DFT results

Q: What does r2SCAN+rVV10 give for a-Ge$_{14}$S$_{47}$Se$_{23}$Te$_{16}$ (remark: a learned potential made the glass)?
A: The mean Born charge (Ge) is 2.58 e, the mean Born charge (S) is -0.93 e, the mean Born charge (Se) is -0.45 e and the mean Born charge (Te) is 1.10 e.

Q: What does r2SCAN+rVV10 give for a-Si$_{0.53}$Y$_{0.24}$Zr$_{0.23}$O$_x$N$_y$ (N/(N+O) = 0.3) (remark: a learned potential made the glass)?
A: The mean Born charge (N) is -2.54 e, the mean Born charge (O) is -2.15 e, the mean Born charge (Si) is 3.26 e, the mean Born charge (Y) is 3.81 e and the mean Born charge (Zr) is 4.60 e.

Q: What does r2SCAN+rVV10 give for amorphous Hf54Sc46 oxide (remark: a learned potential made the glass)?
A: The mean Born charge (Hf) is 4.98 e, the mean Born charge (O) is -2.50 e and the mean Born charge (Sc) is 3.80 e.

Q: What does r2SCAN+rVV10 give for a-La$_2$O$_3$-SrO (40.8 mol% La$_2$O$_3$, balance SrO) (remark: a learned potential made the glass)?
A: The mean Born charge (La) is 3.88 e, the mean Born charge (O) is -2.53 e and the mean Born charge (Sr) is 2.41 e.

Task: estimate the r2SCAN+rVV10 result for a-Ge$_{15}$Sb$_{18}$Se$_{67}$ (remark: a learned potential made the glass).
Answer: mean Born charge (Ge) 2.52 e, mean Born charge (Sb) 2.90 e and mean Born charge (Se) -1.34 e

Q: What does r2SCAN+rVV10 give for a-Hf$_{0.5}$La$_{0.39}$Al$_{0.11}$O$_x$N$_y$ (N/(N+O) = 0.13) (remark: a learned potential made the glass)?
A: The mean Born charge (Al) is 2.81 e, the mean Born charge (Hf) is 4.68 e, the mean Born charge (La) is 4.19 e, the mean Born charge (N) is -3.07 e and the mean Born charge (O) is -2.53 e.

Task: estimate the r2SCAN+rVV10 result for a-Ga$_2$O$_3$-In$_2$O$_3$-GeO$_2$-SnO$_2$ (24.2 mol% In$_2$O$_3$, 23.4 mol% GeO$_2$ and 20.3 mol% SnO$_2$, balance Ga$_2$O$_3$) (remark: a learned potential made the glass).
Answer: mean Born charge (Ga) 3.01 e, mean Born charge (Ge) 3.56 e, mean Born charge (In) 3.33 e, mean Born charge (O) -2.03 e and mean Born charge (Sn) 4.01 e

Task: estimate the r2SCAN+rVV10 result for amorphous Si10As5Te50S35 (remark: a learned potential made the glass; the alloy has partly unmixed).
Answer: mean Born charge (As) 2.20 e, mean Born charge (S) -1.63 e, mean Born charge (Si) 2.79 e and mean Born charge (Te) 0.31 e

Q: What does r2SCAN+rVV10 give for a-ZnO-Al$_2$O$_3$-In$_2$O$_3$-Ga$_2$O$_3$ (22.9 mol% Al$_2$O$_3$, 19.8 mol% In$_2$O$_3$ and 9.9 mol% Ga$_2$O$_3$, balance ZnO) (remark: a learned potential made the glass)?
A: The mean Born charge (Al) is 2.79 e, the mean Born charge (Ga) is 2.87 e, the mean Born charge (In) is 3.15 e, the mean Born charge (O) is -1.99 e and the mean Born charge (Zn) is 2.09 e.

Q: What does r2SCAN+rVV10 give for a-ZrO$_2$-SiO$_2$-HfO$_2$-La$_2$O$_3$ (27.2 mol% SiO$_2$, 17.8 mol% HfO$_2$ and 4.7 mol% La$_2$O$_3$, balance ZrO$_2$) (remark: a learned potential made the glass)?
A: The mean Born charge (Hf) is 4.77 e, the mean Born charge (La) is 4.31 e, the mean Born charge (O) is -2.31 e, the mean Born charge (Si) is 3.52 e and the mean Born charge (Zr) is 4.95 e.

Q: What does r2SCAN+rVV10 give for a-Ge$_{33}$Se$_{59}$Te$_8$ (remark: a learned potential made the glass)?
A: The mean Born charge (Ge) is 2.36 e, the mean Born charge (Se) is -1.28 e and the mean Born charge (Te) is -0.24 e.

Q: What does r2SCAN+rVV10 give for a-Ag$_{11}$S$_{39}$Sb$_{33}$Te$_{17}$ (remark: a learned potential made the glass)?
A: The mean Born charge (Ag) is 1.02 e, the mean Born charge (S) is -2.42 e, the mean Born charge (Sb) is 3.40 e and the mean Born charge (Te) is -1.72 e.

Q: What does r2SCAN+rVV10 give for amorphous Zn77Ge13Si10 oxide (remark: a learned potential made the glass)?
A: The mean Born charge (Ge) is 3.27 e, the mean Born charge (O) is -1.93 e, the mean Born charge (Si) is 3.19 e and the mean Born charge (Zn) is 2.12 e.

Task: estimate the r2SCAN+rVV10 result for a-Ge$_{10}$P$_5$Se$_{78}$Te$_7$ (remark: a learned potential made the glass).
Answer: mean Born charge (Ge) 2.41 e, mean Born charge (P) 1.73 e, mean Born charge (Se) -0.52 e and mean Born charge (Te) 1.13 e

Task: estimate the r2SCAN+rVV10 result for a-Ge$_5$Sb$_{17}$Se$_{58}$Te$_{20}$ (remark: a learned potential made the glass).
Answer: mean Born charge (Ge) 2.62 e, mean Born charge (Sb) 3.15 e, mean Born charge (Se) -1.43 e and mean Born charge (Te) 0.83 e

Task: estimate the r2SCAN+rVV10 result for a-SnO$_2$-Ga$_2$O$_3$-ZnO (16.9 mol% ZnO and 12.4 mol% Ga$_2$O$_3$, balance SnO$_2$) (remark: a learned potential made the glass).
Answer: mean Born charge (Ga) 3.09 e, mean Born charge (O) -2.06 e, mean Born charge (Sn) 4.08 e and mean Born charge (Zn) 2.26 e

Task: estimate the r2SCAN+rVV10 result for a-Si$_{0.66}$Al$_{0.17}$B$_{0.17}$O$_x$N$_y$ (N/(N+O) = 0.54) (remark: a learned potential made the glass).
Answer: mean Born charge (Al) 2.74 e, mean Born charge (B) 2.03 e, mean Born charge (N) -2.20 e, mean Born charge (O) -1.89 e and mean Born charge (Si) 3.24 e

Q: What does r2SCAN+rVV10 give for a-In$_{0.42}$Zn$_{0.33}$Sn$_{0.25}$O$_{1.46}$ (remark: a learned potential made the glass)?
A: The mean Born charge (In) is 3.26 e, the mean Born charge (O) is -2.11 e, the mean Born charge (Sn) is 4.00 e and the mean Born charge (Zn) is 2.18 e.

Task: estimate the r2SCAN+rVV10 result for a-HfO$_2$-Al$_2$O$_3$ (29.9 mol% Al$_2$O$_3$, balance HfO$_2$) (remark: a learned potential made the glass).
Answer: mean Born charge (Al) 2.93 e, mean Born charge (Hf) 4.76 e and mean Born charge (O) -2.21 e

Task: estimate the r2SCAN+rVV10 result for a-Se$_{89}$Si$_{11}$ (remark: a learned potential made the glass).
Answer: mean Born charge (Se) -0.28 e and mean Born charge (Si) 2.28 e

Task: estimate the r2SCAN+rVV10 result for a-In$_{0.88}$Al$_{0.06}$Si$_{0.06}$O$_{1.53}$ (remark: a learned potential made the glass).
Answer: mean Born charge (Al) 2.86 e, mean Born charge (In) 3.24 e, mean Born charge (O) -2.11 e and mean Born charge (Si) 3.23 e

Q: What does r2SCAN+rVV10 give for a-Al$_{0.66}$Y$_{0.34}$O$_{1.5}$ (remark: a learned potential made the glass)?
A: The mean Born charge (Al) is 2.73 e, the mean Born charge (O) is -2.02 e and the mean Born charge (Y) is 3.63 e.

Q: What does r2SCAN+rVV10 give for amorphous Si54Al46 oxynitride with 41% N (remark: a learned potential made the glass)?
A: The mean Born charge (Al) is 2.76 e, the mean Born charge (N) is -2.23 e, the mean Born charge (O) is -1.89 e and the mean Born charge (Si) is 3.17 e.

Task: estimate the r2SCAN+rVV10 result for a-Si$_{0.75}$Zr$_{0.25}$O$_x$N$_y$ (N/(N+O) = 0.14) (remark: a learned potential made the glass).
Answer: mean Born charge (N) -2.25 e, mean Born charge (O) -1.91 e, mean Born charge (Si) 3.37 e and mean Born charge (Zr) 4.54 e